compound, case, functional, remark, shortest distance from the molecule's N to the surface's Cu [angstrom], nearest-neighbour distance from the molecule's Hf to inhibitor S [angstrom], z-position of the precursor Hf relative to the top heavy atom of the undisturbed layer [angstrom], net Bader charge on the adsorbed molecule [e]
"Cu (111), bare", "tetrakis(dimethylamido)hafnium adsorbed on a full inhibitor layer of methanethiol (bound by MeSH → CH3S* + ½ H2; 6.1 per nm²), less one molecule per cell,, 1.48 nm² surface unit cell", r²SCAN+rVV10, "the inhibitors move aside, over an unknown barrier", 2.18, 2.74, 0.6, 0.03